| Compound | Symmetry | Method | Remark | Heat of formation [eV/atom] | measured |
|---|---|---|---|---|---|
| USb2 | P4/nmm, #129 | hybrid DFT (HSE06) | not the ground state; doubtful: it includes the strain energy of another functional's geometry | -0.7 | formation enthalpy = -176 kJ/mol (298 K) |
| BaLaCuS3 | Cmcm | DFT-PBEsol | - | -1.8 | - |